| formula | symmetry | case | observed | theory | remark | result |
|---|---|---|---|---|---|---|
| monoclinic Tl₂MoO₄ | C2, no. 5 | - | - | r²SCAN | - | self-trapped electron level depth 1.71 eV; electron self-trapping energy 0.60 eV; depth of the self-trapped electron level on Mo 1.71 eV |
| trigonal Hf₂CoCuGe₂ | P3m1, no. 156 | - | - | r²SCAN | - | crystallographic density Dx 11.05 g/cm^3; energy above the lowest-energy combination of other phases 13 meV atom⁻¹; E_coh 5.43 eV/atom; Fermi-level density of states 0.11 per eV per atom |
| cubic LaNi₄Cd | F4̄3m, no. 216 | - | - | r²SCAN | - | crystallographic density Dx 8.93 g/cm^3; energy above the lowest-energy combination of other phases 31 meV atom⁻¹; E_coh 4.15 eV/atom; Fermi-level density of states 0.46 per eV per atom |
| trigonal Mg₃Ti₂O₅ | P3̄m1, no. 164 | (101̄3) surface plane | - | r²SCAN | may be polar | E_surf 1.28 J m-2 |
| ThRhSbN | P4/nmm | - | - | r²SCAN | - | magnetic moment 0.00 μ_B/atom |
| Ru Σ7(21-30) with Hf | - | - | - | PBE | - | energy of segregation -2.13 eV per solute; embrittlement energy -0.342 eV per solute; segregation energy of the most weakly bound segregant -2.13 eV; expansion normal to the grain boundary 0.911 angstrom |
| tetragonal Y₂Co | I4/mcm, no. 140 | - | - | GGA-PBE | - | heat of formation -0.09 eV/atom |
| Ti on 3-plane ZnS on GaP(110) | - | - | - | r2SCAN | - | electron Schottky barrier 1.35 eV |
| monoclinic YCo₃ | C2/m, no. 12 | - | - | r²SCAN | - | heat of formation -0.09 eV/atom |
| zinc-blende ZnS | F-43m | - | density = 4080 kg/m³, or 4.08 g/cm³ (polycrystal, standard CVD), cohesive energy = 609 kJ/mol (zinc blende) | r²SCAN | - | crystallographic density Dx 4.13 g/cm^3; energy above the lowest-energy combination of other phases -599 meV atom⁻¹; E_coh 3.19 eV/atom |
| monoclinic Au₃InBi | Cc, no. 9 | - | - | r2SCAN+rVV10 | - | heat of formation -0.05 eV/atom |
| tetragonal CsNi₂Sb₂ | I4/mmm, no. 139 | - | - | r²SCAN | - | volume 27.4 Å3/atom |